DFT results

* Mn1 O6 P1 Sb1 (space group Pbcn): r²SCAN+U net spin moment 0.00 μB per atom
* cubic MnZrF6: r²SCAN+U net spin moment 0.00 μB per atom
* Cs2 F12 Mg3 Y1 (space group R-3m): r2SCAN meta-GGA net spin moment 0.06 μB per atom
* RbNiUS4 (space group P21/m): r2SCAN meta-GGA net spin moment 0.00 μB per atom
* Ti5NiRh4 (space group P4/mmm): r2SCAN meta-GGA net spin moment 0.00 μB per atom
* Mg1 Ti1 Zr1 (space group P4/nmm): r2SCAN meta-GGA net spin moment 0.00 μB per atom
* Fe2 Hg1 I8 K1 (space group P-1): r²SCAN+U+rVV10 net spin moment 0.00 μB per atom
* In1 La6 Sn1 (space group P4/mmm): r2SCAN meta-GGA net spin moment 0.18 μB per atom
* La2 Rh2 Sc3 (space group C2/m): r2SCAN meta-GGA net spin moment 0.05 μB per atom
* La2 Na1 Se6 U1 (space group R3): r²SCAN+rVV10 net spin moment 0.00 μB per atom
* Sn4 Ti6 Zr1 (space group R-3m): r2SCAN meta-GGA net spin moment 0.00 μB per atom
* Cl6 Cr1 Sr1 Tl1 (space group P-31c): r²SCAN+U+rVV10 net spin moment 0.00 μB per atom